DFT results

[DFT (r2SCAN)] Fe6Rh2Pt (P-3m1): B0 = 201 GPa